Simulation summary

amorphous Ta2O5 with 4.7 OH per nm², reaction [C2H3O2]* + MoCl5 → Cl* + [C2H3O2]MoCl4* at a full inhibitor layer of acetic acid (bound by AcOH + OH* → C2H3O2* + H2O; 3.9 per nm²), less one molecule per cell,, 1.27 nm² cell, gas at 10 Pa; transition-state theory on rev-vdW-DF2//r2SCAN+rVV10 (remark: not checked against measurements; a higher saddle may lie on the way; an unconfirmed saddle; one patch of a glass that a learned potential made; other bonds change too; the slab has a lower form; with estimated vibrations); log10 of the rate constant of the reaction from the adsorbed state in s⁻¹ (400 °C): 9.1
amorphous HfO2 with 6.7 OH per nm², reaction HfCl4 → HfCl3* + Cl* at a full inhibitor layer of butanethiol (bound by BuSH + OH* → C4H9S* + H2O; 3.3 per nm²), less one molecule per cell,, 1.19 nm² cell, gas at 10 Pa; transition-state theory on rev-vdW-DF2//r2SCAN+rVV10 (remark: not checked against measurements; one patch of a glass that a learned potential made; with estimated vibrations); log10 of the rate constant of the reaction from the adsorbed state in s⁻¹ (250 °C): 2.2
amorphous SiO2 with 4.1 OH per nm², reaction [C4H10O2Si]H* + Hf(NMe2)4 → [C4H10O2Si]Hf(NMe2)3* + HNMe2 (Hf(NMe2)4 = tetrakis(dimethylamido)hafnium) at a full inhibitor layer of butyltrihydroxysilane (bound by Si(nBu)(OH)3 + H* → SiC4H11O2* + H2O; 2.8 per nm²), less one molecule per cell,, 1.45 nm² cell, gas at 10 Pa; transition-state theory on rev-vdW-DF2//r2SCAN+rVV10 (remark: not checked against measurements; from a constrained structure, not a true saddle; one patch of a glass that a learned potential made; the slab has a lower form; with estimated vibrations); log10 of the rate constant of the reaction from the adsorbed state in s⁻¹ (250 °C): 12.6
clean W(110) surface, reaction Ru(tmm)(CO)3 → Ru(tmm)(CO)2* + CO* (Ru(tmm)(CO)3 = tricarbonyl(trimethylenemethane)ruthenium) at a full inhibitor layer of pyridine (bound by pyridine → C5H4N* + ½ H2; 4.7 per nm²), 1.48 nm² supercell, gas pressure 10 Pa; transition-state theory on rev-vdW-DF2//r2SCAN+rVV10 (remark: not checked against measurements; a higher saddle may lie on the way; an unconfirmed saddle; the inhibitors move aside, over an unknown barrier; with estimated vibrations); log10 of the rate constant of the reaction from the adsorbed state in s⁻¹ (250 °C): -13.8
amorphous Si3N4 with 4.3 NH2 and 4.3 NH per nm², reaction [C2H3O2]* + TiCl4 → Cl* + [C2H3O2]TiCl3 at a full inhibitor layer of acetic acid (bound by AcOH + NH2* → C2H3O2* + NH3; 4.3 per nm²), 1.16 nm² cell, gas at 10 Pa; transition-state theory on optB88-vdW//r2SCAN+rVV10 (remark: not checked against measurements; its edge-sharing tetrahedra may be unusually reactive; one patch of a glass that a learned potential made; the slab has a lower form; with estimated vibrations); log10 of the rate constant of the reaction from the adsorbed state in s⁻¹ (250 °C): -2.1
amorphous Al2O3 with 7.2 OH per nm², reaction O-H* + HfCl4 → O-HfCl3* + HCl at a full inhibitor layer of acetylacetone (enol) (bound by Hacac + OH* → C5H7O2* + H2O; 3.6 per nm²), 1.11 nm² cell, gas at 10 Pa; transition-state theory on optB88-vdW//r2SCAN+rVV10 (remark: not checked against measurements; one patch of a glass that a learned potential made; the slab has a lower form; with estimated vibrations); log10 of the rate constant of the reaction from the adsorbed state in s⁻¹ (250 °C): -9.3
W native oxide, modeled as a-WO3 with 4.1 OH/nm², reaction HfCp2Cl2 → Hf(C5H5)2Cl* + Cl* (HfCp2Cl2 = dichlorobis(cyclopentadienyl)hafnium), 1.46 nm² supercell, gas pressure 10 Pa; transition-state theory on optB88-vdW//r2SCAN+rVV10 (remark: r2SCAN+rVV10 missed its lab check on sticking probabilities; a lower path may exist; one patch of a glass that a learned potential made; with estimated vibrations); log10 of the rate constant of the reaction from the adsorbed state in s⁻¹ (250 °C): 9.2
clean Cu(111) surface, reaction [C5H4N]* + Hf(NEtMe)4 → NEtMe* + [C5H4N]Hf(NEtMe)3* (Hf(NEtMe)4 = tetrakis(ethylmethylamido)hafnium) at a full inhibitor layer of pyridine (bound by pyridine → C5H4N* + ½ H2; 4.7 per nm²), 1.48 nm² supercell, gas pressure 10 Pa; transition-state theory on optB88-vdW//r2SCAN+rVV10 (remark: not checked against measurements; a surface atom is drawn up, over an unknown barrier; from a constrained structure, not a true saddle; with estimated vibrations); log10 of the rate constant of the reaction from the adsorbed state in s⁻¹ (250 °C): -21.0
amorphous Si2N2O with 1.7 NH2, 3.4 OH and 3.4 NH per nm², reaction N-H* + SiH3Me → N-SiH2Me* + H2 (SiH3Me = methylsilane), 1.18 nm² cell, gas at 10 Pa; transition-state theory on rev-vdW-DF2//r2SCAN+rVV10 (remark: this method missed its lab check on sticking probabilities; its edge-sharing tetrahedra may be unusually reactive; one patch of a glass that a learned potential made; the slab has a lower form; with estimated vibrations); log10 of the rate constant of the reaction from the adsorbed state in s⁻¹ (250 °C): -2.3
Cu2O(100) with 5.6 bridging OH per nm² (a model of copper's native oxide), reaction [C4H10O3P]* + Ru(tmm)(CO)3 → [C4H10O3P]Ru(tmm)(CO)2* + CO (Ru(tmm)(CO)3 = tricarbonyl(trimethylenemethane)ruthenium) at a full inhibitor layer of butylphosphonic acid (bound by BuPO3H2 + OH* → PC4H10O3* + H2O; 5.6 per nm²), less one molecule per cell,, 1.43 nm² cell, gas at 10 Pa; transition-state theory on optB88-vdW//r2SCAN+rVV10 (remark: not checked against measurements; from a constrained structure, not a true saddle; other bonds change too; the reference layer relaxed to a lower form; with estimated vibrations); log10 of the rate constant of the reaction from the adsorbed state in s⁻¹ (250 °C): -32.5
clean Ru(0001) surface, reaction [C2H5O]* + HfCp(NMe2)3 → NMe2* + [C2H5O]Hf(C5H5)(NMe2)2 (HfCp(NMe2)3 = (cyclopentadienyl)tris(dimethylamido)hafnium) at a full inhibitor layer of ethanol (bound by EtOH → C2H5O* + ½ H2; 5.7 per nm²), 1.57 nm² supercell, gas pressure 10 Pa; transition-state theory on rev-vdW-DF2//r2SCAN+rVV10 (remark: not checked against measurements; a lower path may exist; an inhibitor lifts off the surface, over an unknown barrier; from a constrained structure, not a true saddle; with estimated vibrations); log10 of the rate constant of the reaction from the adsorbed state in s⁻¹ (250 °C): -7.5
clean Mo(110) surface, reaction AcOH → C2H3O2* + H* (by C-H scission; AcOH = acetic acid), 1.12 nm² supercell, gas pressure 10 Pa; transition-state theory on rev-vdW-DF2//r2SCAN+rVV10 (remark: this method missed its lab check on sticking probabilities; the adsorbed molecule has a nearly broken bond; with estimated vibrations); log10 of the rate constant of the reaction from the adsorbed state in s⁻¹ (250 °C): 7.5